## α-cristobalite SiO2(101) with 4.9 single silanols per nm², band of the O-H stretch of OH bonded to Al and Hf (one mode per cell) at the reacting site after the step Hf-O-H* + AlMe3 → Hf-O-AlMe2* + CH4 (earlier: HfCl4 binds at O-H and loses Cl as HCl, then H2O replaces the grafted group's Cl with OH, releasing HCl (three times)), 1.6 nm² cell
DFT (PBEsol) results
remark: the product may have lower forms
avg. bond length (stretching bonds): 0.968 Å